First-principles data

Q: What does LDA give for monoclinic ZrHfTi2O8 (Pm, no. 6)?
A: The mean distance from Ti to its 5 nearest neighbours is 1.897 Å and the mean distance from Hf to its 5 nearest neighbours is 1.989 Å.

Task: estimate the PBEsol result for HfTiV2O8 (Pm).
Answer: mean distance from Ti to its 5 nearest neighbours 1.894 Å and mean distance from Hf to its 5 nearest neighbours 1.999 Å

Task: estimate the PBEsol result for monoclinic HfTiGe2O8 (Pm, no. 6).
Answer: mean distance from Ti to its 5 nearest neighbours 1.898 Å and mean distance from Ge to its 5 nearest neighbours 1.854 Å